First-principles data

Calculations on B2 indium bismuthide with DFT (PBE) yield a density of states within about 0.2 eV of the Fermi energy of 0.587 states/eV per atom and an average v$_{F}$ of 11.64 10⁵ m/s.

With DFT (PBEsol), we obtain for a two-dimensional structure of CoNbSe$_{4}$ a ΔH$_{f}$ of -0.52 eV atom⁻¹.

With DFT (r2SCAN), we obtain for PtCoSi2 in Pmc21 (+2.4% uniaxial strain along [100]) a density of states within about 0.2 eV of the Fermi energy of 0.162 states/eV per atom.

Calculations on Sn7Ge in P-43m with DFT (r2SCAN) yield a density of states within about 0.2 eV of the Fermi energy of 0.055 states/eV per atom.

Calculations on TaCo$_{2}$Al in P4/mmm, No. 123 with SevenNet-l3i5 (machine-learned potential) (remark: doubtful: it relaxed to a cell whose proportions differ from the given one's by over 8%) yield a ΔH$_{f}$ of -0.42 eV atom⁻¹.

With SevenNet-0 (machine-learned potential), we obtain for FeCoAl$_{2}$ in Pmc2$_{1}$, No. 26 a ΔH$_{f}$ of -0.43 eV atom⁻¹.

When AgF (Fm-3m) is measured, the zone-centre TO phonon is 5.1 THz, or 170 cm⁻¹ (NaCl structure). Calculations on B1 silver monofluoride with DFT (PBEsol) (remark: without LO-TO splitting) yield a maximum zone-center phonon frequency (no LO-TO splitting) of 191 cm^-1.

With hybrid DFT (HSE06), we obtain for AlNbO$_{4}$ (aluminium niobate) in P$\bar{4}$m2, No. 115 (lattice parameters set to ScNbO$_{4}$ values) a calculated bandgap energy of 3.11 eV.

Calculations on Zr$_{3}$GeO$_{8}$ in C2/m, No. 12 with DFT (PBE) yield a polycrystalline shear wave velocity of 4.217 km s⁻¹ and a θ$_{D}$ from the mean sound velocity of 607.7 K.

Calculations on TiRuIrAl in P4mm, No. 99 with DFT (PBE) (remark: doubtful) yield a c$_{44}$ of 112.8 GPa, a Hill-averaged Poisson ratio of 0.282, a polycrystalline P-wave velocity of 5.857 km s⁻¹, a polycrystalline shear wave velocity of 3.225 km s⁻¹ and a θ$_{D}$ from the mean sound velocity of 441.8 K.

Calculations on Cd$_{2}$ZnTe$_{3}$ in Imm2, No. 44 (-2% (010) biaxial strain) with PET-MAD-S 1.6 (machine-learned potential) yield a min. optical phonon freq. at Γ (imag. as negative) of 36.57 cm^-1.

Calculations on InGaS2 in R3m (-1% biaxial strain in the (0001) plane) with r2SCAN+D4 yield a hole conductivity effective mass (directional harmonic mean) of 0.375 m0.

Calculations on Pb$_{2}$C in Imm2, No. 44 (at a pressure of 4 GPa) with DFT (PBEsol) yield a volume per atom of 22.7 Å³/atom.

With GW (G0W0@PBE), we obtain for Cu$_{2}$InGaO$_{4}$ in P2/m, No. 10 a calculated bandgap energy of 1.71 eV.

Calculations on CuAu-I ordered InGaAs$_{2}$ (at a pressure of 1.5 GPa) with PET-MAD-S 1.6 (machine-learned potential) yield a volume per atom of 25.0 Å³/atom.

Calculations on antiperovskite Co$_{3}$InN (uniaxially strained by +2% along [111]) with RPBE yield a calculated bandgap energy of 0.00 eV.